GaAs [F-43m], shear displacement of 1/6[11-2] across the (111) slip plane, glide set, p = 10×10²⁰ cm⁻³ by r²SCAN → modulus of the Burgers vector for this slip 2.314 Å